Calculated properties

We ran GGA-PBEsol on BaAuSn intermetallic (#194) and found that its elastic stiffness coefficient c33 is 47.22 GPa, its elastic stiffness coefficient c44 is 16.75 GPa, its isotropically averaged Drude plasma energy is 3.924 eV, its unscreened plasma energy in the basal plane is 4.642 eV, its ħω_p,c is 1.759 eV and its orientation-averaged ρλ product is 15.29 10⁻¹⁶ Ω m².
When strontium gold phosphide (Sr2AuP) (#166) is calculated with PBEsol+D3 (remark: doubtful: it relaxed to a cell whose proportions differ from the given one's by over 8%), the elastic stiffness coefficient c33 is 26.05 GPa, the elastic stiffness coefficient c44 is 35.71 GPa, the isotropic Poisson ratio (VRH) is 0.274, the longitudinal sound velocity vl (polycrystalline) is 2.865 km s⁻¹, the transverse elastic wave velocity in the polycrystal is 1.599 km s⁻¹ and the elastic-constant Debye temperature TD is 172.2 K.
When YCu4Zn2 intermetallic (#139) is calculated with GGA-PBEsol, the elastic stiffness coefficient c33 is 220.7 GPa, the elastic stiffness coefficient c44 is 35.71 GPa, the isotropic Poisson ratio (VRH) is 0.333, the longitudinal sound velocity vl (polycrystalline) is 4.723 km s⁻¹, the transverse elastic wave velocity in the polycrystal is 2.364 km s⁻¹ and the elastic-constant Debye temperature TD is 326.4 K.
We ran GGA-PBEsol on Sc6Ag4AlIn intermetallic (#139) and found that its elastic stiffness coefficient c33 is 110.9 GPa, its elastic stiffness coefficient c44 is 59.19 GPa, its isotropic Poisson ratio (VRH) is 0.314, its longitudinal sound velocity vl (polycrystalline) is 4.805 km s⁻¹, its transverse elastic wave velocity in the polycrystal is 2.505 km s⁻¹ and its elastic-constant Debye temperature TD is 308.9 K.